DFT results

r2SCAN meta-GGA predicts that La4Zn2O (space group No. 139) has a formation enthalpy of -1.0 eV atom⁻¹.

DFT (PBEsol) gives Y2Mg2Ti (space group No. 139) a cell volume per atom of 24 Å3/atom.

r2SCAN+rVV10 predicts that BaZnOSe (space group No. 186) has a bulk modulus B of 59 GPa.

r2SCAN+rVV10 predicts that K2BeS2 (space group No. 72) has a calculated Eg of 3.9 eV.